Simulation summary

When bis(ethylcyclopentadienyl)ruthenium adsorbed on a full inhibitor layer of butylphosphonic acid (bound by BuPO3H2 + OH* → PC4H10O3* + H2O; 5.4 per nm²), less one molecule per cell, on amorphous Al2O3 with 7.2 OH per nm² (1.11 nm² cell) is calculated with r²SCAN+rVV10 (remark: not checked against measurements; one patch of a glass that a learned potential made; the reference layer relaxed to a lower form; the slab has a lower form), the adsorption energy for molecular (undissociated) adsorption, negative if favorable is -0.85 eV.

When tetrakis(ethylmethylamido)hafnium adsorbed on a full inhibitor layer of butylphosphonic acid (bound by BuPO3H2 + OH* → PC4H10O3* + H2O; 3.4 per nm²), less one molecule per cell, on OH-terminated amorphous SiO2 (4.1 OH nm⁻²) (1.45 nm² cell) is calculated with optB88-vdW//r²SCAN+rVV10 (remark: not checked against measurements; one patch of a glass that a learned potential made; the slab has a lower form), the adsorption energy for molecular (undissociated) adsorption, negative if favorable is -2.12 eV.

We ran r²SCAN+rVV10 on dicarbonyl(methylcyclopentadienyl)(nitrosyl)molybdenum adsorbed on a full inhibitor layer of bis(dimethylamino)dimethylsilane (bound by SiMe2(NMe2)2 → SiC6H17N2* + ½ H2; 2.0 per nm²) on clean (110) facet of Mo (1.54 nm² cell) (remark: not checked against measurements) and found that its adsorption energy for molecular (undissociated) adsorption, negative if favorable is -0.70 eV.

When trichloro(cyclopentadienyl)hafnium adsorbed on a full inhibitor layer of (dimethylamino)trimethylsilane (bound by SiMe3(NMe2) → SiC5H14N* + ½ H2; 1.9 per nm²) on clean (0001) facet of Ru (1.57 nm² cell) is calculated with optB88-vdW//r²SCAN+rVV10 (remark: not checked against measurements; it binds more strongly between the inhibitors), the adsorption energy for molecular (undissociated) adsorption, negative if favorable is -0.64 eV.

When MoCl5 adsorbed on a full inhibitor layer of benzoic acid (bound by PhCOOH + NH2* → C7H5O2* + NH3; 4.3 per nm²), less one molecule per cell, on amorphous Si3N4 with surface densities of 4.3 NH2 and 4.3 NH per nm² (1.16 nm² cell) is calculated with rev-vdW-DF2//r²SCAN+rVV10 (remark: not checked against measurements; one patch of a glass that a learned potential made; the slab has a lower form), the adsorption energy for molecular (undissociated) adsorption, negative if favorable is -0.62 eV.

We ran r²SCAN+rVV10 on MoF6 adsorbed on a full inhibitor layer of 3-hexyne (bound by hexyne → C6H9* + ½ H2; 3.4 per nm²), less one molecule per cell, on bare W(110) (1.48 nm² cell) (remark: not checked against measurements) and found that its adsorption energy for molecular (undissociated) adsorption, negative if favorable is -3.46 eV.

When MoO2Cl2 adsorbed on OH-terminated amorphous TiO2 (4.1 OH nm⁻²) (1.46 nm² cell) is calculated with rev-vdW-DF2//r²SCAN+rVV10 (remark: not checked against measurements; one patch of a glass that a learned potential made), the adsorption energy for molecular (undissociated) adsorption, negative if favorable is -1.07 eV.

When HfI4 adsorbed on a full inhibitor layer of butanethiol (bound by BuSH + OH* → C4H9S* + H2O; 3.3 per nm²), less one molecule per cell, on amorphous HfO2 with 6.7 OH per nm² (1.19 nm² cell) is calculated with r²SCAN+rVV10 (remark: not checked against measurements; one patch of a glass that a learned potential made), the adsorption energy for molecular (undissociated) adsorption, negative if favorable is -1.59 eV.